At the r²SCAN+rVV10 level, the band of the symmetric Si-H stretch of SiH2 bonded to C and Si (one mode per cell) at the reacting site after the step SiH3CH3(g) → SiH2CH3* + H* (at an adatom and the nearest rest atom (bare Si and bare Si)) on clean Si(111)-2×2 with adatoms (cell area 1.5 nm²) (remark: not checked against measurements; this method's intensities are noisy on Si and Ge, and weak ones by twofold or more; the product may have lower forms) shows a per-cell infrared absorption intensity for light polarized normal to the surface of 5.8 km/mol.
At the rev-vdW-DF2//r²SCAN+rVV10 level, the reaction Hf* + 4 F* + 4 Al(CH3)3(g) → Hf vacancy + Hf(CH3)4(g) + 4 AlF(CH3)2(g) at a top Hf atom (originally bonded to 6 F) on amorphous-state HfOF₂ (1.39 nm² surface cell) (remark: r2SCAN+rVV10 missed its lab check on which materials etch; one site of one small amorphous model) shows an overall reaction energy per atom removed of 3.46 eV.
At the PBE0-D3(BJ)//ωB97X-D3(BJ) level, the prereaction complex for HfCl₄(g) + Si(NH₂)₄(g) → Hf(NH₂)Cl₃(g) + SiCl(NH₂)₃(g) (singlet; second reactant: a molecular model of an amino group; surface modeled: silicon nitride) (remark: not checked against measurements) shows a relative enthalpy ΔH at 298 K (isolated reactants taken as zero) of -155.6 kJ/mol.
At the CCSD(T)//ωB97X-D3(BJ) level, the gas-phase ion-pair formation e⁻ + tBuSH → StBu⁺ (rearranged) + H⁻ + e⁻ (parent molecule: tert-butanethiol) (remark: not checked against measurements) shows a thermodynamic energy threshold E_thr at 0 K of 9.46 eV.
At the HSE06 on r²SCAN geometries level, an O atom (neighbours Ga at 1.86 Å (which has 4 O), Ga at 1.89 Å (3 O), Zn at 1.96 Å (4 O); 2.89 Å from the defect) at an O vacancy (charge +1; the missing O was bonded to 1 Ga and 2 Zn; nearest metals Ga at 1.8 Å, Zn at 2.1 Å, Zn at 2.1 Å, Zn at 3.2 Å and Zn at 3.5 Å) in amorphous InGaZnO₄ generated with a cooling rate of 3 K/ps (remark: a learned potential made the glass; this form is never the stable one in HSE06) shows a spin-up minus spin-down s-electron count in the atomic PAW sphere of 0.008 electrons and a spin-up minus spin-down p occupancy of the atom's PAW sphere of 0.047 electrons.
According to r²SCAN+rVV10, the reaction ZrCl4 → ZrCl3* + Cl* (dissociative adsorption) on TiN(100) surface without adsorbates (1.16 nm² surface cell) has a Bader charge on the reacting Ti atom in the transition state of 1.76 e, a Bader charge on the reacting Zr atom in the transition state of 1.97 e and a Bader charge on the reacting Cl atom in the transition state of -0.73 e.
At the r2SCAN level, the point defect Fᵢ in alpha-quartz silicon(IV) oxide (in the q = +1 charge state) (remark: such values missed their lab check; metastable, as the same atoms form a lower defect; a lower, rearranged state exists) shows an initial-state O 1s BE shift vs. pristine bulk (one atom, 1.5 Å from defect center) of 5.61 eV, an initial-state O 1s BE shift vs. pristine bulk (one atom, 2.4 Å from defect center) of 0.92 eV, an initial-state O 1s BE shift vs. pristine bulk (one atom at 2.6 Å from the defect center, lower-valued of 2 distinct environments there) of 0.66 eV, an O 1s BE shift vs. defect-free bulk in the initial-state approximation (single atom 2.6 Å from the defect centre, higher-valued of 2 environments at this distance) of 1.39 eV, an initial-state EB(defective) − EB(pristine) for O 1s, averaged over 2 atoms 2.8 Å from the defect center of 0.72 eV and an initial-state EB(defective) − EB(pristine) for O 1s, averaged over 2 atoms 2.9 Å from the defect center of 1.42 eV.
At the r²SCAN ΔSCF on r²SCAN+rVV10 geometries level, an F atom (in F3Si; bonded to Si; one of 2 alike) of reacted SiF4 (split into F3Si (on O and Zr) and F (on Zr)) on clean (1̄11)-oriented monoclinic ZrO₂ surface (surface concentration Γ = 0.75 nm⁻²) (remark: its lab check passed, but had no case like this; other products may be lower) shows a F 1s BE (vs. E_vac of the adsorbate-free surface, one-point calibration to experiment) of 692.56 eV.
At the PBEsol on r²SCAN+rVV10 geometries level, Si_Hf–V_O pair at the 180° (010) DW in polar o-phase Hf₀.₅Zr₀.₅O₂ (Pca2_1) (tetragonal displacement pattern kept, polar layers unshifted, cations ordered on alternate (001) planes, 0 charge state, defect at (x, y, z) = (0, 0, 0) and (0.25, -0.25, 0.25) of the nonpolar parent cell, 3-fold O site, areal defect density 1/(53 Å²) on the wall) (remark: not checked against measurements; the defect partly reverses its neighbours; the wall slides freely from some places) shows a defect–wall interaction energy, with attraction counted as positive of 0.703 eV.
According to rev-vdW-DF2, CHCHCC* dissociation into CHCC* and CH* on Cu(111) has a carbon–carbon distance in the transition structure (bond being broken) of 2.36 Å, a magnitude of the imaginary vibrational wavenumber at the saddle point, slab kept rigid of 133 cm⁻¹, a net Bader charge of the adsorbate at the transition state of -1.25 e and a zero-point vibrational energy correction to the forward reaction barrier of -0.09 eV.
At the rev-vdW-DF2//r²SCAN+rVV10 level, the reaction N-H* + Ru(EtCp)2 → N-Ru(EtCp)* + EtCpH (Ru(EtCp)2 = bis(ethylcyclopentadienyl)ruthenium) at a full inhibitor layer of methanesulfonic acid (bound by MeSO3H + NH2* → CH3SO3* + NH3; 3.4 per nm²), less one molecule per cell, on amorphous Si₃N₄ surface with 4.3 NH₂ nm⁻² and 4.3 NH nm⁻² (1.16 nm² supercell) (remark: not checked against measurements; its edge-sharing tetrahedra may be unusually reactive; one patch of a glass that a learned potential made; the slab has a lower form) shows an adsorbed-product state energy with respect to the isolated reactants of 1.25 eV.
According to HSE06, the point defect Feᵢ in tetragonal hafnium(IV) oxide (remark: a lower state may be missing; less sure for a partly filled d or f shell; an unsure finite-size correction; the host's gap may be too narrow; this method missed its lab check) has a transition level (6+/3+) above Ev of 1.86 eV and a transition level (6+/3+) below Ec of 4.45 eV.